CaCu3SnTc3O12 (space group R-3) / r2SCAN+U / calculated E_g (direct): 0.56 eV